Calculated properties

TM gives Ag$_4$BiSb in F$\bar{4}$3m a D(E) averaged from about 0.4 eV below to about 0.4 eV above E$_F$ of 0.385 states/eV per atom.
PBEsol+DMFT predicts that V substituting for Ga in beta-GaSe in P63/mmc (1 in 16) has a maximum long-time d-shell magnetic moment in the paramagnetic phase of 2.212 μ_B and a largest instantaneous d-shell magnetic moment of 2.528 μ_B.
HISS gives plutonium(III) oxysulfide in P$\bar{3}$m1 a maximum site-projected spin moment of 4.336 μ_B.
r²SCAN predicts that Sn substituting for As in Pa3As4 in I-43d (1 in 16) has a ΔE$_{sub}$ of 2.04 eV.
HSE predicts that neutral Zn on the Mg site (ZnMg) in ordered Mg$_{0.5}$Zn$_{0.5}$S in Pna2$_1$ (32-atom supercell, referenced to the pure elements) has an E$_{form}$ of 1.23 eV.
N12 gives an Au dopant on a Ni site (AuNi) in Mn$_2$Rh$_9$Ni in P4/mmm (1-in-4 replacement) (remark: doubtful: it includes the strain energy of another functional's geometry) a ΔE$_{sub}$ of 0.61 eV.
r²SCAN gives the (001) germanium ditelluride surface in C2/c (11.5 Å thick film) an electron affinity χ of 4.82 eV.
WC predicts that a (100) film of SrAl2Te4 (about 12 Å thick (on the ordered crystal's own axes), with S for the outermost Te) has an ionization potential (IP) of 5.21 eV.